First-principles data

formula, symmetry, system, functional, surface energy σ [J/m^2]
Zr4HfCN4(010) surface, "Imm2, orthorhombic", 6.8 Å thick film, DFT-PBEsol, 1.64